DFT results

rhombohedral Cd3HgS2Se2(11-20) slab (R3m), 10.5 Å thick
functional: r²SCAN+D4
ionization energy: 5.93 eV